Computed values

With HSE06@PBE, we obtain for Ge2NPO(010) (Cc, #9) (9.3 Å film) a calculated minimum vertical band gap of 2.166 eV. As measured, bulk CuCl (sphalerite, F-43m) has a band gap of 3.4 eV (4.2 K, direct). Calculations on wurtzite CuCl(10-10) (P6_3mc, #186) (6.6 Å film) with vdW-DF yield a calculated minimum vertical band gap of 1.480 eV.